α-alumina, Fe dopant on an Al site, net spin moment: 2 μB for charge +1, 3 μB for charge 0, metastable defect configuration for charge 0
functional: DD-r2SCAN + one-dimensional multiphonon theory with HSE06 coupling
remark: a lower electronic state was found; such values missed their lab check badly, and real capture can be far faster
hole-capture cross section of the 0 charge state at 300 K, direct multiphonon process: 3.7e-19 cm²

bare, unpassivated (110) RuAl, Si atom (in ClSi; bonded to Cl, and to 2 Ru and Al of the surface) of reacted SiCl2 (split into ClSi (on Al and Ru) and Cl (on Al and Ru)), adsorbed at a surface density of 1.00 × 10¹⁴ per cm²
functional: r2SCAN ΔSCF on r2SCAN+rVV10 geometries
remark: not checked against measurements; other products may be lower
Si 2p3/2 chemical shift from silicon bonded to 2 Cl in the free SiCl2 molecule, vacuum-referenced by adding the adsorbate-free surface's work function: -4.85 eV
initial-state contribution to ΔCEBE(Si 2p3/2) w.r.t. Si bonded to 2 Cl in an isolated SiCl2 molecule, with the work function φ of the adsorbate-free slab added: -0.97 eV
screening contribution to the Si 2p3/2 binding energy shift with respect to Si bound to 2 Cl in gaseous SiCl2, with the work function of the adsorbate-free surface added: -3.88 eV

rutile-structured TiO2 with Al-for-Ti and F-for-O substitutions (1 and 1, respectively, per 16-f.u. supercell), most stable configuration found, cell and ions fully relaxed, Cm symmetry, ideal rutile axes (a ≤ b)
functional: r2SCAN+rVV10
remark: this method missed its lab check; the cell is polar, so this may be a frozen ferroelectric's response; undoped rutile TiO2 comes out much too soft
frequency of the soft mode polarized along a: 73 cm-1
soft-mode frequency (E ∥ b): 73 cm-1
soft-mode wavenumber along c: 70 cm-1
fractional soft-mode contribution to ε_ion along a: 0.21
fraction of the b-axis ionic permittivity due to the soft mode: 0.21
relative weight of the soft mode in the phonon part of the permittivity (E ∥ c): 0.39

freestanding polar orthorhombic (Pmn2_1) HfO2 (101) slab with 2 cation layers, indexed using lattice constants 3.4 × 5.1 × 3.8 Å, uncoated, each face named for its polarity prior to relaxation
functional: r2SCAN+rVV10
remark: not checked against measurements; the film left that phase as it relaxed, and what it became depends on the search
mean nearest-neighbor cation–anion distance in cation layer 1 from the polarization's positive face: 2.023 Å
mean nearest-neighbor cation–anion distance in cation layer 2 from the polarization's positive face: 2.023 Å

gaseous W(PF3)2⁻, doublet, anion of: bis(trifluorophosphine)tungsten
functional: ωB97X-D3(BJ)
Hirshfeld atomic charge of W: -0.20 e
Hirshfeld charge on each trifluorophosphine ligand: -0.40 e
Hirshfeld spin population ρ_spin(W): 1.03
Hirshfeld spin population on each trifluorophosphine ligand: -0.01

wurtzite AlN alloyed with Be and Zr at 16.7% and 16.7% of the cation sites, respectively, stress-free, Al32Be8Zr8N48 SQS supercell, one configuration, monodomain
functional: GGA-PBEsol
remark: not checked against measurements
C11: 292 GPa
C12: 139 GPa
C13: 128 GPa
C33: 248 GPa
C44: 98 GPa

Be-substituted wurtzite AlN, 6.25% on cation sites, with 2.08% of N sites vacant to compensate, 0 GPa, Al45Be3N47 quasirandom supercell, single configuration
functional: r2SCAN+rVV10
mean Z*_⊥(Al), perpendicular to c: 2.51 e
mean Z*_∥(Al), parallel to c: 2.67 e
mean Z*_⊥(Be), perpendicular to c: 1.68 e
mean Z*_∥(Be), parallel to c: 1.85 e
mean Z*_⊥(N), perpendicular to c: -2.51 e
mean Z*_∥(N), parallel to c: -2.67 e

electron-induced cleavage of a free SiCl(OH)2 molecule into neutral SiCl(OH), the OH⁺ fragment ion and 2 outgoing electrons
functional: PBE0-D3(BJ)//ωB97X-D3(BJ)
remark: not checked against measurements
thermochemical threshold E_th(0 K): 16.43 eV

Σ9 (114)[1-10] symmetric tilt grain boundary in rock-salt HfN
functional: r²SCAN
remark: not checked against measurements; the cut leaves faces that lie above the crystal's plain ones
separation energy: 2.92 J m⁻²

C-type yttrium oxide, Sb dopant on an Y site, charge -2, on the Y site with 6 O at 2.25 to 2.33 Å, atom: O with 3 Y at 2.12 to 2.22 Å, 3.4 Å from the defect
functional: HSE06 ΔSCF on r2SCAN geometries
remark: such values missed their lab check
E_B(O 1s) − E_B(O 1s, perfect crystal): -1.37 eV

molybdenite (molybdenum disulfide) (space group P63/mmc), complex formed by a N dopant on a S site and a F dopant on a S site, 2H polytype, at the measured lattice, charge 0, atom: F with 3 Mo at 2.27 Å and 1 N at 2.41 Å, part of the defect
functional: r2SCAN ΔSCF
remark: such values missed their lab check, which had only other elements
F 1s XPS chemical shift vs. F on the S site (q = -1): 1.24 eV
initial-state F 1s binding-energy shift with respect to the F_S defect with charge -1: 1.23 eV
final-state contribution to the F 1s core-level shift relative to F on the S site in charge state -1: 0.01 eV

amorphous SiO2 with 4.1 OH per nm², band of the bend of OH bonded to Si (the highest in wavenumber of 3 such; one mode per cell) at the reacting site before the step O-H* + SiH3(NiPr2) → O-SiH3* + HNiPr2, 1.5 nm² cell
functional: r2SCAN+rVV10
remark: not checked against measurements; one small patch, and a learned potential made the glass
infrared intensity per cell for polarization perpendicular to the surface: 27 km/mol